{"compound": "HfGeO4", "space_group": "I41/amd", "method": "DFT-HSE06", "calculated energy gap [eV]": 6.26}
{"compound": "Th2K2S5", "space_group": "Cmce", "method": "DFT-HSE06", "calculated energy gap [eV]": 2.00}
{"compound": "Si64F", "space_group": "P-43m", "method": "DFT-r2SCAN", "calculated energy gap [eV]": 0.00}
{"compound": "C15H8Br2O3", "space_group": "P-1", "method": "DFT-HSE06", "calculated energy gap [eV]": 3.02}
{"compound": "CuGeIrS4", "space_group": "Imma", "method": "DFT-HSE06", "calculated energy gap [eV]": 1.36}
{"compound": "C17H10F5FeNO", "space_group": "P21", "method": "DFT-HSE06", "calculated energy gap [eV]": 3.24}
{"compound": "Na6S2O8IF", "space_group": "Fm-3m", "method": "DFT-r2SCAN", "calculated energy gap [eV]": 5.77}
{"compound": "V2NbSe4S2", "space_group": "P3m1", "method": "DFT-HSE06", "calculated energy gap [eV]": 0.00}
{"compound": "AcNpO6H2", "space_group": "P-1", "method": "DFT-HSE06", "calculated energy gap [eV]": 3.21}
{"compound": "RuCdCl6", "space_group": "C2/m", "method": "r²SCAN+rVV10", "calculated energy gap [eV]": 0.69}
{"compound": "Al3Ag2", "space_group": "P1", "method": "DFT-r2SCAN", "calculated energy gap [eV]": 0.00}
{"compound": "Fe2Y5S2", "space_group": "Cmcm", "method": "DFT-r2SCAN", "calculated energy gap [eV]": 0.00}
{"compound": "Pd2BiO4", "space_group": "I41/a", "method": "DFT-HSE06", "calculated energy gap [eV]": 0.00}
{"compound": "M'-TaErO4", "method": "DFT-HSE06", "remark": "4f levels left out", "calculated energy gap [eV]": 5.71}
{"compound": "tetragonal YSF", "method": "DFT-HSE06", "calculated energy gap [eV]": 2.28}
{"compound": "FeKP2S7", "space_group": "C2", "method": "DFT-r2SCAN", "calculated energy gap [eV]": 0.82}
{"compound": "LaPtCuSn2", "space_group": "P21/m", "method": "DFT-r2SCAN", "calculated energy gap [eV]": 0.00}
{"compound": "Al7FeBi4O18", "space_group": "P2", "method": "DFT-HSE06", "calculated energy gap [eV]": 4.01}
{"compound": "YbPd(CO3)2", "space_group": "P-1", "method": "DFT-HSE06", "calculated energy gap [eV]": 0.91}
{"compound": "CuBiNaBr5", "space_group": "C2/c", "method": "r²SCAN+rVV10", "calculated energy gap [eV]": 1.65}
{"compound": "NiCaGe", "space_group": "C2/m", "method": "DFT-HSE06", "calculated energy gap [eV]": 0.00}
{"compound": "Pb2RaSe3", "space_group": "Immm", "method": "DFT-HSE06", "calculated energy gap [eV]": 1.95}
{"compound": "ZrCuZn", "space_group": "P-62m", "method": "DFT-r2SCAN", "calculated energy gap [eV]": 0.00}
{"compound": "AmCmV2O8", "space_group": "I-4m2", "method": "DFT-HSE06", "calculated energy gap [eV]": 3.13}